According to DFT (r2SCAN), a Zn atom (neighbours O at 1.91, 1.97, 2.02 and 2.15 Å; nearest metal Ga at 2.80 Å; 4.22 Å from the defect) at an O vacancy holding one H (charge 0; as H on metal; the missing O was bonded to 2 Ga and 1 Zn; nearest metals Ga at 1.9 Å, Zn at 2.5 Å, Ga at 2.9 Å, Ga at 3.0 Å and In at 3.6 Å) in amorphous-phase InGaZnO4 (remark: a learned potential made the glass; this form is never the stable one in HSE06) has an integrated s spin density within the atom's PAW sphere of 0.004 electrons, a p-orbital spin population in the atom's PAW sphere of 0.014 electrons and a d-projected spin population within the atomic PAW sphere of 0.024 electrons.